Calculated properties

Within r2SCAN, Ni2PtAl2Ge in P4/mmm is found to have an E$_{form}$ of -0.55 eV/atom.
Within r2SCAN, the (110) surface of Y2RuIr in P4/mmm is found to have a WF of 3.74 eV.
Within r2SCAN, LaPtThN$_3$ in P$\bar{1}$ is found to have a bulk modulus B$_0$ of 158 GPa.
Ba7Nb6O21 in R-3m was studied in r2SCAN+rVV10, where its ρ equals 6.45 g/cm3, its energy relative to competing phases equals -2 meV per atom, its E$_{coh}$ equals 6.67 eV/atom and its N(E$_F$) equals 0.12 per eV per atom.
Hf$_3$Si$_4$SbTe in Cmcm was studied in r2SCAN, where its shear modulus G equals 75 GPa and its E-modulus equals 184 GPa.
Within r2SCAN, the (110) face of AcAl$_2$ in Fd$\bar{3}$m is found to have a surface energy of 1.00 J/m2.
Ba15LaAcSn15O48 in P1 (no spin) was studied in B3LYP, where its ρ equals 6.95 g/cm3.
NaGa(PO$_4$)F in C2/c was studied in r2SCAN, where its bulk modulus B$_0$ equals 108 GPa.
Ni$_6$Mo$_2$Sb$_2$O$_{17}$ in P$\bar{1}$ was studied in r2SCAN+U+rVV10, where its shear modulus G equals 49 GPa and its E-modulus equals 123 GPa.
InGa$_2$O$_3$N in Ima2 was studied in HSE06, where its calculated smallest direct gap equals 2.14 eV, its calculated band-gap energy (incl. SOC) equals 2.14 eV, its ρ equals 6.61 g/cm3 and its energy relative to competing phases equals 153 meV per atom.
LaSF in P4/nmm was studied in r2SCAN, where its shear modulus G equals 47 GPa and its E-modulus equals 122 GPa.
The (100) face of Mg$_3$CdV$_4$F$_{16}$ in Immm was studied in r2SCAN+U, where its ionisation energy equals 4.53 eV.
The (121) surface of orthorhombic CaVO3 in Pnma was studied in r2SCAN, where its WF equals 4.19 eV.
The (0001) face of YOsIr in R$\bar{3}$m was studied in r2SCAN, where its surface energy equals 2.11 J/m2.
Within r2SCAN, SrCa$_2$CdO$_4$ in R$\bar{3}$m is found to have a bulk modulus B$_0$ of 116 GPa.
Within an optimally tuned hybrid with spin-orbit coupling, Mg7Ge9O24 in P1 is found to have a calculated energy band gap of 4.70 eV.
MgNi3B2 in P6222 was studied in r2SCAN, where its total magnetic moment per atom equals 0.00 μB per atom.
Ta$_4$Re in I4/m was studied in r2SCAN, where its E$_{form}$ equals -0.24 eV/atom.
FeSi-type RuSi in P213 was studied in r2SCAN+rVV10, where its total magnetic moment per atom equals 0.00 μB per atom.
Within r2SCAN, the (210) face of Co$_2$BeAl in Fm$\bar{3}$m (no spin) is found to have a WF of 4.46 eV.
Within PBEsol, Zr$_2$Ni$_2$Cu$_5$ in C2/m is found to have a shear modulus G of 70 GPa and an E-modulus of 184 GPa.
Within the study of doping limits (r2SCAN+rVV10, against HSE06's band edges), GaAlSb2 in I-42d is found to have a lowest Fermi level attainable by p-type doping, referenced to the VBM of -0.66 eV and an n-type Fermi-level limit below E$_C$ of 0.09 eV.
Within r2SCAN, the (100) face of TiMoAl$_2$ in I4/mmm is found to have a surface energy of 1.92 J/m2.
Within r2SCAN+rVV10, Ge$_3$Se$_2$S in P3m1 is found to have a ρ of 5.11 g/cm3, an energy relative to competing phases of 73 meV per atom and an E$_{coh}$ of 3.63 eV/atom.
Within r2SCAN+rVV10, (CO$_2$)(TeF$_6$) in P2/m is found to have a ρ of 3.43 g/cm3 and an E$_{coh}$ of 4.08 eV/atom.
The (001) face of Ti$_4$AlGeSi$_6$ in P$\bar{1}$ was studied in r2SCAN (remark: on (001), next to Ge, Si and Ti), where its r2SCAN E$_{act}$ for surface dissociation of N$_2$ (gas-phase initial state) equals 0.33 eV.
Al$_7$Cr$_3$Te$_{14}$ in P$\bar{3}$ was studied in r2SCAN+rVV10, where its E$_{form}$ equals -0.46 eV/atom.
Within r2SCAN, MnAl31O47F in P1 is found to have an average volume per atom of 8.4 Å3/atom.
The (111) face of WZn$_2$Ga in P4/mmm was studied in r2SCAN, where its WF equals 4.79 eV.
AgCu$_2$TaS$_4$ in P$\bar{4}$2m was studied in HSE06, where its calculated energy band gap equals 2.79 eV.
Y$_3$Rh$_2$ in P4/mbm was studied in PBEsol, where its bulk modulus B$_0$ equals 94 GPa.
Within r2SCAN+rVV10, Cs$_2$Sc$_4$O$_7$ in C2/m is found to have an E$_{form}$ of -3.33 eV/atom.